DFT results

## ZnFe2(AsO4)2(OH)2 [P21/c]
r2SCAN+U results
enthalpy of formation: -1.5 eV per atom

## rhombohedral AlHf6N [R-3, #148]
DFT (r2SCAN) results
reflectance at 450 nm: 45 %
reflectance at 550 nm: 51 %
reflectance at 633 nm: 54 %
reflectance at 650 nm: 54 %

## orthorhombic Al2CaSiN4 [Pmn21, #31]
DFT (r2SCAN) results
electric field gradient V_zz at Ca: -2.22 ×10²¹ V/m²
EFG asymmetry parameter η at the Ca site: 0.64
absolute value of the nuclear quadrupole coupling constant of calcium: 2.19 MHz
highest ν_NQR(Ca): 0.449 MHz
electric field gradient V_zz at Al: 1.37 ×10²¹ V/m²
EFG asymmetry parameter η at the Al site: 1

## monoclinic U2PaNa2Se6 [C2/m, #12]
r2SCAN+rVV10 results
electron DOS effective mass: 0.71 mₑ
effective conduction band density of states (300 K): 1.5e+19 cm⁻³
gap to the next-higher conduction band in the same spin channel: 0.21 eV
absolute energy difference between the majority- and minority-spin conduction band edges: 0.50 eV
hole effective mass m_p*: 6.5 mₑ
valence-band density-of-states effective mass: 11 mₑ

## monoclinic C14H10N2Se [C2/c, #15]
r2SCAN+rVV10 results
volume per atom: 10 Å³/atom

## tetragonal Ga3Zn4RhLa2 [P-4m2, #115]
DFT (r2SCAN) results
interband ε_2 at 0.5 eV: 64
interband ε_2 at 0.75 eV: 53
interband ε_2 at 1 eV: 35
interband ε_2 at 1.25 eV: 32
interband ε_2 at 1.5 eV: 29
interband ε_2 at 2 eV: 20

## rhombohedral Ga2Zn3Se6 [R3, #146]
r2SCAN shifted to the HSE06 gap results
calculated absorption onset relative to the band gap: 0.10 eV
E_onset (direct absorption, α = 10/μm): 3.60 eV
direct optical absorption coefficient α at λ = 589 nm: 0.00 per μm
η_max of an ideal 0.5 μm thick solar cell (direct transitions only): 15.4 %

## tetragonal BiPd15Mg4 [P4/mmm, #123]
DFT (r2SCAN) results
elastic stiffness constant C11: 175 GPa
elastic stiffness constant C12: 125 GPa
elastic stiffness constant C13: 132 GPa
elastic stiffness constant C33: 167 GPa
elastic stiffness constant C44: 65.4 GPa
elastic stiffness constant C66: 62.4 GPa

## tetragonal Pd4BaAs3 [P4/mmm, #123]
DFT (r2SCAN) results
mean atoms-in-molecules (AIM) charge on Ba: 1.36 e
mean atoms-in-molecules (AIM) charge on Pd: -0.15 e
mean atoms-in-molecules (AIM) charge on As: -0.26 e

## tetragonal PdNbTi [P4/nmm, #129]
DFT (r2SCAN) results
K_0: 159 GPa

## TiV3W4 [Pmmm]
DFT (r2SCAN) results
elastic stiffness constant C11: 334 GPa
elastic stiffness constant C12: 192 GPa
elastic stiffness constant C13: 197 GPa
elastic stiffness constant C22: 309 GPa
elastic stiffness constant C23: 219 GPa
elastic stiffness constant C33: 311 GPa

## tetragonal NaK2PO4 [I-4, #82]
DFT (r2SCAN) results
average atomic basin volume of potassium from Bader analysis: 19.8 Å3
average atomic basin volume of sodium from Bader analysis: 8.8 Å3
average atomic basin volume of phosphorus from Bader analysis: 2.9 Å3
average atomic basin volume of oxygen from Bader analysis: 18.0 Å3

## tetragonal PdCuTl2F6 [I4/mmm, #139]
DFT (r2SCAN) results
distance to the convex hull: 6 meV/atom
cohesive energy: 3.53 eV per atom
calculated density: 7.71 g/cm³
formation enthalpy with spin-orbit coupling: -1.748 eV per atom

## fluorite UO2
r2SCAN+U results
electron DOS effective mass: 18 mₑ
effective conduction band density of states (300 K): 2e+21 cm⁻³
gap to the next-higher conduction band in the same spin channel: 0.38 eV
hole effective mass m_p*: 6.0 mₑ
valence-band density-of-states effective mass: 15 mₑ
valence-band effective DOS at 300 K: 1.5e+21 cm⁻³

## C16H14BrCuN2O [P-1]
r2SCAN + spin-orbit coupling results
valence-band spin-splitting energy: 0.00 meV
valence-band spin-splitting coefficient α: 0.00 eV Å
spin splitting of the conduction band: 0.00 meV
conduction-band spin-splitting coefficient α: 0.00 eV Å

## Ti3Te3S [P21/m]
hybrid DFT (HSE06) results
calculated band gap: 0.0 eV

## Sr2Cu4GaGe3 [P-4m2]
DFT (r2SCAN) results
D(E_F): 0.40 per eV per atom

## monoclinic CuNi [C2/m, #12]
DFT (r2SCAN) results
elastic stiffness constant C46: 0.0 GPa

## Li3Mg5SnAs3 [R3m]
hybrid DFT (HSE06) results
calculated lowest direct bandgap: 0.65 eV
calculated band gap including spin-orbit coupling: 0.14 eV
calculated direct gap E_g,dir with spin-orbit coupling included: 0.49 eV

## tetragonal InPd6Sc [P4/mmm, #123]
DFT (r2SCAN) results
average atomic basin volume of scandium from Bader analysis: 9.8 Å3
average atomic basin volume of palladium from Bader analysis: 17.0 Å3
average atomic basin volume of indium from Bader analysis: 14.7 Å3

## Sr2Au2Zn [Immm]
DFT (r2SCAN) results
D(E_F): 0.35 per eV per atom

## monoclinic Au2RuLa8 [C2/m, #12]
DFT (r2SCAN) results
remark: metallic, and in good metals electrons carry most of the heat
bulk modulus divided by modulus of rigidity: 3.11
compressional wave velocity: 2.41 km/s
v_t: 1.14 km/s
mean sound speed: 1.29 km/s
Θ_D: 122 K
minimum lattice thermal conductivity κ_min: 0.26 W/mK

## tetragonal Cs2U2O16S3 [P-421m, #113]
r2SCAN shifted to the HSE06 gap results
n(0): 1.69
high-frequency dielectric constant ε_∞: 2.84
refractive index at 589 nm: 1.71
double refraction at long wavelengths: 0.034
birefringence (λ = 589 nm): 0.030
V_d: 34
measured: refractive index 1.615 (at 589 nm, least principal value)

## tetragonal InMg2LaGe [I4mm, #107]
DFT (r2SCAN) results
site-resolved magnetic moment (La): 0.12 μB